compound, symmetry, functional, remark, ΔH_mix relative to AgSb3Te4 (I4/mmm) and AgBi3Te4 (I4/mmm) [meV atom⁻¹]
AgBi2SbTe4, I4/mmm, MACE-MPA-0 (machine-learned potential), doubtful: the cell and its end members may not have kept one structure, 10.53